Computed values

Crystal  Space group  Theory  Result
Al5 Co6 Ta1  Cmmm  PBEsol  electronic DOS in a window of about ±0.4 eV centered on the Fermi energy 0.562 states/eV per atom; spin polarisation near the Fermi level 22.02 %; largest atomic spin magnetic moment 0.402 Bohr magnetons
TaPd6Al  P4/mmm  LDA  electronic DOS in a window of about ±0.4 eV centered on the Fermi energy 0.219 states/eV per atom